* fluorite strontium fluoride(110) surface (Fm-3m), thickness t = 12.0 Å: DFT-PBEsol electron affinity 0.81 eV
* ordered Mg0.5Zn0.5Te(11-20) surface (P3m1), thickness t = 8.9 Å: PW91 computed band gap 2.19 eV
* Sr2HfTiO6 (I4/m), (100) surface, 8.4 Å film: DFT-PBE (remark: doubtful: it includes the strain energy of another functional's geometry) surface energy 1.15 J/m2
* ordered Sn0.2Ge0.8Se0.2Te0.8(11-20) surface (R3m), thickness t = 6.3 Å: HSE03 computed band gap 0.91 eV
* As1 In3 P2 (Imm2): DFT (LDA) shear modulus (Hill average) 31.87 GPa, Young's modulus (Hill average) 82.56 GPa
* ordered PtGe0.5Si0.5(100) surface (Pmn21), thickness t = 5.4 Å: DFT-PBEsol density of states within about 0.2 eV of the Fermi level 0.448 states/eV per atom
* Al1 B2 In2 Sb5 (C2221): PET-OMat-S (machine-learned potential) shear modulus (Hill average) 27.43 GPa, Young's modulus (Hill average) 70.54 GPa, highest zone-centre vibration of the computed cell 490.6 cm⁻¹, Poisson's ratio (Hill average) 0.286, Vickers hardness (empirical estimate) 4.142 GPa, longitudinal speed of sound in a polycrystal 4.109 km/s
* Ge4 Ni1 Pd2 Pt1 (Pm), As incorporated on the Ge sublattice (AsGe) (next to 2 Ni, 3 Pd and 1 Pt), dopant: As, 6.25%: DFT (r2SCAN) density of states within about 0.4 eV of the Fermi level 0.312 states/eV per atom
* ordered In0.5Ga0.5P0.5Sb0.5 (Cm): DFT-PBEsol density 5.204 g/cm³, mean distance to the nearest neighbour 2.494 Å, lattice constant a 15.73 Å, lattice constant b 4.212 Å, lattice constant c 7.322 Å, β of the conventional cell 117.5 °
* C2 Nb1 Ti1 (R-3m): DFT (r2SCAN) density of states within about 0.4 eV of the Fermi level 0.301 states/eV per atom
* Al5Cu4Ni (C2/m): SevenNet-0 (machine-learned potential) bulk modulus 109 GPa
* Ge1 Hf2 N8 Si2 Zr1 (C2): DFT-PBEsol (remark: doubtful: the cell and its end members may not have kept one structure) energy of mixing from HfGeSiN4 and HfZrSiN4 in the I212121 structure 34.46 meV/atom
* C2 In1 V1 (R3m), P incorporated on the C sublattice (P_C) (next to 1 In and 3 V), dopant: P, 7.14%: BLYP (remark: doubtful: the moment doesn't fit the electron count, so bands are partly filled on this k-mesh) net spin moment of the cell 0.531 μB, largest spin moment on one atom 0.067 μB
* ordered Sr2Au2As0.5P0.5Bi (Imm2): DFT-PBE computed gap between filled and empty levels 0.032 eV
* SrB6 (strontium hexaboride) (Pm-3m), (110) slab, thickness t = 14.7 Å: PET-OMat-S (machine-learned potential) surface energy 2.65 J/m2
* 4H-silicon carbide(10-10) surface, 10.7 Å slab, dangling bonds saturated with H: HSE06@PBE ionization potential 5.58 eV